First-principles data

formula, case, method, minimum Cl(molecule)–Ti(surface) distance [Å], minimum O(molecule)–Ti(surface) distance [Å], height of the precursor's Mo relative to the undisturbed layer's topmost non-H atom [Å], Q_Bader(adsorbate) [e]
clean TiN(100) surface, "MoOCl4 adsorbed on a full inhibitor layer of acetic acid (bound by AcOH → C2H3O2* + ½ H2; 5.6 per nm²), less one molecule per cell,, supercell area of 1.78 nm²", r2SCAN+rVV10, 2.47, 1.86, -0.4, -1.31